Computed values

## amorphous Ga-Zn oxide (Ga:Zn = 1:1), O atom (bonded to 3 Ga; to 3 Ga and 1 Zn without the defect; 2.89 Å from the defect) at an O vacancy (charge 0; the missing O was bonded to 2 Ga and 1 Zn; nearest metals Zn at 1.5 Å, Ga at 1.6 Å, Ga at 2.5 Å, Zn at 3.0 Å and Ga at 3.3 Å)
r²SCAN results
remark: not checked against measurements; a learned potential made the glass; with the core hole its sign may differ
O 1s binding energy shift without final-state effects, relative to the O average in the defect-free film: 0.08 eV
initial-state ΔBE(O 1s) vs. the same atom without the defect: -0.11 eV